Compound  Symmetry  Method  Result
La2AgAu  R-3m  LDA  density of states within about 0.2 eV of the Fermi level 1.161 states/eV per atom; mean Fermi velocity 2.869 10⁵ m/s
LaTiBN  P4/nmm  r2SCAN  density of states within about 0.2 eV of the Fermi level 0.484 states/eV per atom; spin polarisation near the Fermi level -22.88 %; largest spin moment on one atom 1.044 μB
NiAu2CuSn2  Immm  HSE06  density of states within about 0.2 eV of the Fermi level 0.316 states/eV per atom
A15 Ta3Au  -  r2SCAN  density of states within about 0.2 eV of the Fermi level 1.387 states/eV per atom